## clean silver (111) surface, ordered monolayer of the amine C10H6F17N (R-NH2 → RNH2*, R = 1H,1H,2H,2H-perfluorodecyl), 3.47 molecules/nm², 1 per cell
r²SCAN+rVV10 on rev-vdW-DF2 geometries results
remark: not checked against measurements
per-molecule reaction energy ΔEr (from the uncoated surface and gaseous reactant, ΔEr < 0 favorable): -1.48 eV
work function Φ of the uncoated substrate: 4.51 eV

## clean aluminum (111) surface, ordered monolayer of the carboxylic acid C13H26O2 (R-COOH → RCOO* + ½ H2, R = dodecyl), 4.84 molecules/nm², 1 per cell
rev-vdW-DF2 results
remark: not checked against measurements; a thicker slab binds a little more weakly
per-molecule reaction energy ΔEr (from the uncoated surface and gaseous reactant, ΔEr < 0 favorable): -2.69 eV
SAM formation energy per area vs the unfunctionalized surface and gas-phase precursor (favorable when negative): -13.0 eV/nm²